| compound | space group | method | cell volume per atom [A^3/atom] |
|---|---|---|---|
| CoPtNi2Si4 | Pm | PW91 | 13 |